Computed values

formula & symmetry & case & method & remark & dipolar hyperfine coupling constant T of ¹⁸⁹Os (A$_∥$ = A$_{iso}$ + 2T) [MHz] \\
\hline
MgO & Fm-3m & Os on Mg's site, charge +3, spin 3/2, about Oh symmetry, nucleus: Os with 6 O at 1.96 to 1.97 Å, part of the defect and with the most spin & r2SCAN on HSE06 geometries & transition-metal guests' couplings missed their lab check; the orbital term is left out, and may be large; the isotropic part lacks core polarization; in a test radical the isotropic part was over 25% off the all-electron value & 0.00 \\
monoclinic HfO2 & P21/c & Os on Hf's site, charge 0, spin 1, about C1 symmetry, nucleus: Os with 6 O at 1.94 to 2.17 Å, part of the defect and with the most spin & HSE & transition-metal guests' couplings missed their lab check; the orbital term is left out, and may be large; the isotropic part lacks core polarization; in a test radical the isotropic part was over 25% off the all-electron value & -43.4 \\
alpha-Al$_2$O$_3$ & - & Al-site Os (OsAl), charge 0, spin 1/2, about C3 symmetry, nucleus: Os with 6 O at 2.02 to 2.04 Å, part of the defect and with the most spin & HSE & transition-metal guests' couplings missed their lab check; the orbital term is left out, and may be large; the isotropic part lacks core polarization; in a test radical the isotropic part was over 25% off the all-electron value & 79.9 \\